{"formula": "GeIr2NbSiTi", "sg": "P3m1, no. 156", "case": "SL with (m, n) = (1, 1)", "xc": "LDA", "remark": "doubtful: the cells may differ in a second way, such as a distortion that only some of them made, so their differences needn't come from the stated change", "mean density of states in a window of roughly ±0.4 eV centred on E_F [states/eV per atom]": 0.472}
{"formula": "HfZrCdC (hafnium zirconium cadmium carbide)", "sg": "C2/m, no. 12", "case": "SL with (m, n) = (2, 2)", "xc": "SOGGA", "mean density of states in a window of roughly ±0.4 eV centred on E_F [states/eV per atom]": 0.421}
{"formula": "intermetallic AuCu3", "sg": "I4/mmm, no. 139", "xc": "PBEsol+D3(BJ)", "mean density of states in a window of roughly ±0.4 eV centred on E_F [states/eV per atom]": 0.295}
{"formula": "intermetallic Sc2NiPd", "sg": "P4/mmm, no. 123", "case": "SL with (m, n) = (4, 4)", "xc": "OFR2", "mean density of states in a window of roughly ±0.4 eV centred on E_F [states/eV per atom]": 0.677}
{"formula": "intermetallic YNi", "sg": "P63/mmc, no. 194", "xc": "LDA", "mean density of states in a window of roughly ±0.4 eV centred on E_F [states/eV per atom]": 0.672}
{"formula": "VCo2Si3 (vanadium cobalt silicide)", "sg": "R3m, no. 160", "xc": "mBEEF", "mean density of states in a window of roughly ±0.4 eV centred on E_F [states/eV per atom]": 0.473}
{"formula": "Cu2Al3", "sg": "P-3m1", "xc": "PBEsol", "mean density of states in a window of roughly ±0.4 eV centred on E_F [states/eV per atom]": 0.263}
{"formula": "NbSeS", "sg": "P-3m1", "case": "2 + 2 superlattice", "xc": "vdW-DF", "mean density of states in a window of roughly ±0.4 eV centred on E_F [states/eV per atom]": 0.567}
{"formula": "intermetallic Ti2Pt3", "sg": "Cmcm, no. 63", "xc": "r2SCAN", "mean density of states in a window of roughly ±0.4 eV centred on E_F [states/eV per atom]": 0.602}
{"formula": "Cu4Ge2S3Se3", "sg": "Pmm2, no. 25", "case": "SL with (m, n) = (2, 2)", "xc": "TM", "mean density of states in a window of roughly ±0.4 eV centred on E_F [states/eV per atom]": 0.161}
{"formula": "intermetallic Pd6CuAuIn2", "sg": "C2, no. 5", "case": "SL with (m, n) = (1, 1)", "xc": "LDA", "mean density of states in a window of roughly ±0.4 eV centred on E_F [states/eV per atom]": 0.423}
{"formula": "Nb2Mo4Co3Ru3", "sg": "Pmm2", "case": "1 + 1 superlattice", "xc": "SOGGA11", "mean density of states in a window of roughly ±0.4 eV centred on E_F [states/eV per atom]": 1.085}